crystal; space group; theory; remark; result
alpha-tungstic oxide; #129; TPSS; doubtful: it includes the strain energy of another functional's geometry; energy relative to the Pbca phase 2.06 meV atom⁻¹
hexagonal RbNiI3; #194; SevenNet-l3i5 (machine-learned potential); -; V/N 37.2 Å³/atom